First-principles data

Formula & Symmetry & Case & Theory & Remark & Relative energy taking the R3m atomic ordering with 40% unlike-species pairs as zero [meV/atom] \\
\hline
InBiSe$_2$ & Pm & - & HSE & doubtful: it includes the strain energy of another functional's geometry & 87.26 \\
ZrTeFI & R3m & R3m order with 55% unlike pairs & r2SCAN+D3(BJ) & - & 11.23 \\
MgCd$_2$ZnTe$_4$ & R3m & ordering with R3m symmetry, 10% of pairs unlike & GAM & doubtful: it includes the strain energy of another functional's geometry & 0.385 \\
BaSrLa$_2$N$_2$O$_2$ & R3m & ordering with R3m symmetry, 30% of pairs unlike & GGA-PBEsol & - & 44.34 \\
MgHg$_2$ZnTe$_4$ & R3m & ordering with R3m symmetry, 30% of pairs unlike & HSE & - & 0.108 \\